Simulation summary

clean (110) surface of molybdenum, surface Mo atom (bonded to 10 Mo, and to N and C of the adsorbate; 0.1 Å above the adsorbate-free surface's top heavy atom) beside the adsorbed product of the step NMe2* → MeN=CH2* + H* (earlier: NMe2 is adsorbed alone), coverage 0.89 per nm² by r2SCAN on r2SCAN+rVV10 geometries (remark: the product may have lower forms) => Bader charge of Mo (ground state) 0.31 e, Bader charge of Mo (with the core hole, counting its charge) -0.14 e